Computed values

r²SCAN+U run on Ti8Cu2O17 (#2) finished: net magnetic moment = 0.00 μB per atom
r²SCAN+rVV10 run on NdCsSe2 (#166), (10-14) face finished: surface energy = 0.42 J/m²
DFT (r2SCAN) run on AlGaHf2 (#38) finished: root-mean-square Fermi velocity = 6.07 10⁵ m/s, plasma frequency along a = 4.27 eV, plasma frequency along b = 6.77 eV, plasma frequency along c = 3.83 eV
r²SCAN+U+rVV10 run on TcCuO4 (#33), (1 0 1) face (remark: perhaps lowered by a distortion) finished: surface energy = 0.32 J/m²
hybrid DFT (HSE06) run on IrTiP (#216) finished: computed band gap = 1.83 eV
DFT (LDA) run on Be7Pd16Ti6 (#225) finished: shear modulus = 54 GPa, Young's modulus = 149 GPa
DFT (r2SCAN) run on BaNb2Al20 (Fd-3m) finished: computed band gap = 0.00 eV
r²SCAN+rVV10 run on Ag (C2/m) finished: density = 9.77 g/cm³, energy above competing phases = 80 meV/atom, cohesive energy = 3.09 eV/atom, states at Fermi level = 0.25 per eV per atom [experiment: Ag (fcc, Fm-3m): cohesive energy = 284.6 kJ/mol; Ag (phase not stated): density = 10.5 g/cm³ (293 K, cubic)]